Calculated properties

compound  symmetry  system  theory  result
BaCO3  R3m  electrons  HSE06 + SOC  Seebeck coefficient α for a doping density of 1e+18/cm³ at 600 K -633 uV/K; Seebeck coefficient α for a doping density of 1e+19/cm³ at 600 K -436 uV/K; Seebeck coefficient α for a doping density of 1e+20/cm³ at 600 K -242 uV/K; Seebeck coefficient α for a doping density of 1e+21/cm³ at 600 K -87 uV/K
tetragonal tantalum oxide phosphate  -  electron transport  HSE06 + SOC  Seebeck coefficient α for a doping density of 1e+18/cm³ at 600 K -760 uV/K; Seebeck coefficient α for a doping density of 1e+19/cm³ at 600 K -562 uV/K; Seebeck coefficient α for a doping density of 1e+20/cm³ at 600 K -367 uV/K; Seebeck coefficient α for a doping density of 1e+21/cm³ at 600 K -186 uV/K
Cd$_{2}$UO$_{5}$  C2/c  -  r²SCAN  average Cd vibrational frequency ω$_{av}$ 119 cm^-1; average U vibrational frequency ω$_{av}$ 157 cm^-1; average O vibrational frequency ω$_{av}$ 369 cm^-1
K$_{2}$NaGaAs$_{2}$  Ibam  electron transport  r²SCAN + SOC  Seebeck coefficient α for a doping density of 1e+18/cm³ at 600 K -608 uV/K; Seebeck coefficient α for a doping density of 1e+19/cm³ at 600 K -416 uV/K; Seebeck coefficient α for a doping density of 1e+20/cm³ at 600 K -254 uV/K; Seebeck coefficient α for a doping density of 1e+21/cm³ at 600 K -126 uV/K